DFT results

Q: What does r²SCAN+rVV10 give for Tl3(SO4)F (Fm-3m)?
A: The net spin moment is 0.00 μ_B/atom.